DFT results

ZrNb2C3 in Immm / DFT-r2SCAN / R(450 nm) 32 % / R(550 nm) 30 % / R(633 nm) 37 % / R(650 nm) 39 %